Calculated properties

Compound  Space group  Case  Method  Remark  Result
reaction of MoI₄ with Si₂H₆ to form Mo(SiH₃)I₃ and SiH₃I in the gas phase  -  -  ωB97M-V on a saddle from the learned potential OrbMol-v2  not checked against measurements; DFT didn't confirm this saddle  triplet-path TS energy relative to the isolated reactants (electronic, no ZPE) 81.7 kJ mol⁻¹
clean Ir(111)  -  band of the bend of CH bonded to two C and Pt (mixed with the C-C stretch of CH bonded to two C and Pt; the highest in wavenumber of 4 such; one mode per cell) at the reacting site after the step Pt(MeCp)Me3 → Pt(MeCp)Me2* + Me*, 1.0 nm² surface cell  rev-vdW-DF2  not checked against measurements; other bonds also changed, which the equation doesn't show; the product may have lower forms  per-cell infrared absorption intensity for light polarized normal to the surface 1.2 km/mol
wurtzite AlN  P6₃mc  vacancy–sulfur complex (VN–SN), charge +1, spin 1/2, about C1 symmetry, nucleus: Al with 3 N at 1.88 to 1.90 Å, 2.67 Å from the atom with the most spin  DD-PBE0 on HSE06 geometries  the isotropic part lacks core polarization  a_iso(²⁷Al) 119 MHz; ²⁷Al anisotropic hyperfine constant b (A∥ = a + 2b) 15.0 MHz
B-on-C substitutional center near the interface of SiO₂ with the polar basal planes of 4H-SiC  -  1.3 Å into the 4H-SiC from its (0001) silicon-face interface with SiO₂ (interface 1)  HSE  one site in one model; shallow levels aren't counted  stable charge state at the VBM of 4H-SiC 0.00 e; stable charge state at the CBM of 4H-SiC -1 e